Ge2Si5 (C2/m), (001) surface, 17.6 Å film, hydrogen-capped by HISS → ionization potential 5.0 eV
MgTe, (010)-oriented film, around 14 Å in thickness by HSE06 hybrid DFT → ionization potential 6.3 eV
ordered In0.5Al0.5Sb(11-20) surface (R3m, no. 160), 11.2 Å thin film by r2SCAN meta-GGA → ionization potential 4.9 eV
Bi3InS6(010) surface (P2_1/m, no. 11), 8.0 Å thin film by DFT (PBEsol) → ionization potential 5.5 eV